First-principles data

the silver indium aluminum telluride Ag2InAlTe4 (space group I-4, tetragonal) was studied in r²SCAN, where its density equals 5.56 g/cm³, its energy above competing phases equals 0 meV/atom and its cohesive energy equals 3.01 eV/atom.

Within r²SCAN, the potassium sodium lanthanum oxide K3Na3La4O9 (space group R3m, rhombohedral) is found to have a density of 4.43 g/cm³, an energy above competing phases of 43 meV/atom and a cohesive energy of 5.07 eV/atom.

the iridium phosphide Ir3P2 (space group P-4m2, tetragonal) was studied in r²SCAN, where its density equals 14.73 g/cm³, its cohesive energy equals 6.00 eV/atom and its states at Fermi level equals 0.667 per eV per atom.

the radium scandium gallium oxide Ra2ScGaO5 (space group Imma, orthorhombic) was studied in r²SCAN, where its density equals 7.47 g/cm³, its energy above competing phases equals -9 meV/atom and its cohesive energy equals 5.60 eV/atom.

Within r²SCAN, MoO2Cl2 (space group Fmm2, orthorhombic) is found to have a density of 3.00 g/cm³, an energy above competing phases of -45 meV/atom and a cohesive energy of 4.41 eV/atom. Measurements on MoO2Cl2 (phase not stated) find a density of 3.31 g/cm³ (290 K).

the Rb-Au-Sn compound RbAu4Sn5 (space group P63/mmc, hexagonal) was studied in r²SCAN, where its density equals 9.08 g/cm³, its energy above competing phases equals 40 meV/atom, its cohesive energy equals 3.25 eV/atom and its states at Fermi level equals 0.32 per eV per atom.

Within r2SCAN+rVV10, the barium phosphide BaP (space group Fm-3m, cubic) is found to have a density of 3.96 g/cm³, an energy above competing phases of 449 meV/atom, a cohesive energy of 3.68 eV/atom and a states at Fermi level of 1.45 per eV per atom.

Within r²SCAN, the potassium thorium oxide K2ThO3 (space group C2/m, monoclinic) is found to have a density of 5.34 g/cm³, an energy above competing phases of -85 meV/atom and a cohesive energy of 5.50 eV/atom. In experiments on K2ThO3 (monoclinic, Li2TiO3 type, C2/c), the density is 5.4 g/cm³ (experimental density).

Within r²SCAN, the indium hafnium sulfide InHfS2 (space group R-3m, rhombohedral) is found to have a density of 6.17 g/cm³, an energy above competing phases of 79 meV/atom, a cohesive energy of 4.94 eV/atom and a states at Fermi level of 0.46 per eV per atom.

Within r²SCAN, the La-Cu-Sn compound LaCuSn (space group P-6m2, hexagonal) is found to have a density of 7.01 g/cm³, a cohesive energy of 4.33 eV/atom and a states at Fermi level of 0.615 per eV per atom.

Within r2SCAN+D4, ScOF (space group Pmmn) is found to have a density of 3.82 g/cm³.

ilmenite-type MgSnO3 was studied in r²SCAN, where its density equals 5.62 g/cm³, its energy above competing phases equals 9 meV/atom and its cohesive energy equals 5.01 eV/atom.

Within r²SCAN, ThFeH6 (space group R-3m) is found to have a density of 7.88 g/cm³ and a cohesive energy of 3.50 eV/atom.

Ca4Al6O12S (space group I-43m) was studied in r²SCAN, where its density equals 2.47 g/cm³, its energy above competing phases equals 11 meV/atom and its cohesive energy equals 6.15 eV/atom.

the actinium thallium germanide AcTlGe (space group Imma, orthorhombic) was studied in r²SCAN, where its density equals 9.41 g/cm³, its energy above competing phases equals 100 meV/atom, its cohesive energy equals 3.69 eV/atom and its states at Fermi level equals 0.26 per eV per atom.

Within r²SCAN, the titanium niobium germanide Ti2Nb3Ge3 (space group P3, trigonal) is found to have a density of 7.38 g/cm³, a cohesive energy of 5.63 eV/atom and a states at Fermi level of 0.59 per eV per atom.

Li2ThN2 (space group P-3m1) was studied in r²SCAN, where its density equals 7.00 g/cm³, its energy above competing phases equals -114 meV/atom and its cohesive energy equals 4.95 eV/atom. Experimentally, Li2ThN2 (P-3) has a density of 6.95 g/cm³ (X-ray density).

Within r²SCAN, MoSi2-type Ti2Pd (space group I4/mmm) is found to have a density of 7.03 g/cm³, an energy above competing phases of -42 meV/atom, a cohesive energy of 4.94 eV/atom and a states at Fermi level of 0.58 per eV per atom.

Within r²SCAN, GdTiAs (space group I4/mmm) is found to have a density of 7.50 g/cm³, an energy above competing phases of 70 meV/atom, a cohesive energy of 4.95 eV/atom and a states at Fermi level of 0.73 per eV per atom.

the radium palladium phosphide RaPd2P2 (space group P4/nmm, tetragonal) was studied in r²SCAN, where its density equals 7.64 g/cm³, its energy above competing phases equals 118 meV/atom, its cohesive energy equals 4.01 eV/atom and its states at Fermi level equals 0.56 per eV per atom.

NiAsP (space group Pbca, orthorhombic) was studied in r²SCAN, where its density equals 6.16 g/cm³, its energy above competing phases equals 11 meV/atom, its cohesive energy equals 3.98 eV/atom and its states at Fermi level equals 0.12 per eV per atom.

Within r²SCAN, Ba2SrTeO6 (space group C2/m) is found to have a density of 6.12 g/cm³, an energy above competing phases of -45 meV/atom and a cohesive energy of 5.08 eV/atom.

Within r²SCAN, orthorhombic Sr2ScGaO5 is found to have a density of 4.82 g/cm³, an energy above competing phases of -29 meV/atom and a cohesive energy of 5.82 eV/atom.

Within r²SCAN, the Nb-Ni-Sn compound Nb5NiSn3 (space group P63/mcm, hexagonal) is found to have a density of 8.90 g/cm³, an energy above competing phases of 35 meV/atom, a cohesive energy of 5.38 eV/atom and a states at Fermi level of 0.47 per eV per atom.